Simulation summary

Q: What does r2SCAN give for orthorhombic YRbOSe [Pmm2] (cell parameters taken from RbYOS)?
A: The calculated smallest direct gap is 1.303 eV.

Task: estimate the r2SCAN+D3(BJ)+SOC result for AlBNSb [P-6m2].
Answer: calculated band gap 0.00 eV

Q: What does WC give for rhombohedral ZrTaSi2 [R-3m] ((0001) biaxial strain, ε = -2%)?
A: The density of states at the Fermi level is 0.626 states/eV per atom.

Task: estimate the HSE06@PBE result for a 2D slab of Ge2PBr (uniaxially strained by +2.4% along a shortest lattice vector, transverse dimensions unchanged).
Answer: calculated band gap 1.42 eV

Task: estimate the PBEsol result for cubic ZnRe [Pm-3m].
Answer: density 15.35 g/cm³, mean distance to the nearest neighbour 2.605 Å, lattice constant a 3.008 Å and mean distance from the Re site to its 8 nearest neighbours 2.605 Å

Task: estimate the PBE result for rhombohedral ordered AlP0.5As0.5 [R3m].
Answer: elastic constant C13 37.31 GPa, elastic constant C33 149.4 GPa, elastic constant C44 38.27 GPa, Poisson's ratio (Hill average) 0.257, Vickers hardness (empirical estimate) 6.544 GPa and longitudinal speed of sound in a polycrystal 6.649 km/s

Q: What does HSE06@PBE give for orthorhombic GaInYN3 [Imm2]?
A: The calculated band gap is 1.35 eV.

Q: What does PBE+U give for Na2Mn2O3F2 [C2/m]?
A: The net magnetic moment is 0.89 μB/atom.

Q: What does HSE06 give for monoclinic MnGeS2 [C2/m] (-1.5% (001) biaxial strain, out-of-plane dimension fixed)?
A: The net magnetic moment is 0.00 μB/atom.

Task: estimate the PBE result for Ir5NiZn6B3 [Cmcm].
Answer: lattice constant a 2.827 Å, lattice constant b 26.41 Å and lattice constant c 10.23 Å

Q: What does PBEsol give for Ca6SnO8 [Fm-3m] (remark: without LO-TO splitting)?
A: The highest zone-center phonon frequency is 522 cm-1.

Q: What does PET-OMat-S (machine-learned potential) give for orthorhombic P2MoO8 [Pnnm]?
A: The shear modulus (Hill average) is 36.68 GPa, the Young's modulus (Hill average) is 97.07 GPa, the Poisson's ratio (Hill average) is 0.323, the longitudinal speed of sound in a polycrystal is 6.729 km/s, the transverse speed of sound in a polycrystal is 3.440 km/s and the elastic Debye temperature is 476.9 K.

Q: What does rSCAN give for tetragonal Ru5Nb2Ta2Ti [P4/mmm] (remark: doubtful: it includes the strain energy of another functional's geometry)?
A: The formation energy is -0.41 eV/atom.

Task: estimate the r2SCAN result for rhombohedral MnV3NbTa [R3m] ((0001) biaxial strain, ε = +2%).
Answer: density of states within about 0.2 eV of the Fermi level 0.441 states/eV per atom

Q: What does PET-OMat-S (machine-learned potential) give for monoclinic Nb2TaC3 [C2/m] (Immm ordered phase)?
A: The volume is 11.4 Å³/atom.

Q: What does LDA give for Mn5Si3-type Y5Si3 (uniaxial strain ∥ [0001]: -1.5%, transverse dimensions constant)?
A: The density of states within about 0.4 eV of the Fermi level is 0.687 states/eV per atom.